Calculated properties

## Hf6RuSb2 [P-62m], partner: Mg(0001)
r2SCAN+rVV10 results
r2SCAN+rVV10 work of adhesion Wad with Mg(0001): 2.25 J m⁻²
ratio of work of adhesion to work of cohesion for the interface with Mg(0001) (DFT, r2SCAN+rVV10): 1.59